Calculated properties

* gaseous SbH2(NEt2), name: (diethylamido)dihydridoantimony: binary-encounter-Bethe (BEB) theory on G0W0 levels//ωB97X-D3(BJ) (remark: this method missed its lab check) maximum total electron-impact ionization cross section 20.1 Å²